{"formula": "Ti(N(CH3)2)3Cp adsorbed on Si-terminated C54-TiSi2(111) precovered with 4.4 I per nm²", "case": "in-plane cell area 1.82 nm²", "xc": "rev-vdW-DF2", "length of the longest Ti-N bond within the adsorbed species [Å]": 1.94, "length of the longest C-N bond within the adsorbed species [Å]": 1.46, "length of the longest Ti-C bond within the adsorbed species [Å]": 2.46, "C-C bond length of the adsorbed species [Å]": 1.42}
{"formula": "Ir/Ag(111) (single adatom, B step, triangular microfacet)", "xc": "RPBE", "remark": "the adatom is metastable, as it's lower once it enters or rearranges the surface; functionals disagree on its spin", "adsorption energy difference between the foot of the step and the terrace (step minus terrace, negative if the step is favored) [eV]": -0.828}
{"formula": "the reaction Al(CH3CH(CH2)CH3)(EtCp)* → Al(EtCp)* + CH3CH(CH2)CH3* on Al/Ru-terminated RuAl(110)", "xc": "r2SCAN+rVV10//rev-vdW-DF2", "remark": "the same calculation in rev-vdW-DF2 missed its lab check; an adsorbate's ring lies on the surface, and has nearly left its metal; the slab's lower magnetic state isn't used", "transition-state energy relative to the adsorbed reactant [eV]": 0.61}
{"formula": "α-cristobalite SiO2(101) with a single-silanol density of 4.9 nm⁻²", "case": "band of the C-O stretch of O bonded to C and Hf (mixed with the rock of CH3 bonded to C; the lower in wavenumber of 2 such; 2 modes per cell) at the reacting site after the step O-H* + Hf(OiPr)4 → O-Hf(OiPr)3* + iPrOH, in-plane cell area of 1.6 nm²", "xc": "rev-vdW-DF2", "remark": "not checked against measurements; the product may have lower forms", "surface-normal component of the infrared intensity per cell [km/mol]": 180}